Simulation summary

Task: estimate the AM05 result for Ga4Al2P3N3 (space group C222).
Answer: hole mass (harmonic mean over directions) 0.506 m_e and energy of mixing from Ga2AlN3 and Ga2AlP3 in the I-4m2 structure 176.1 meV/atom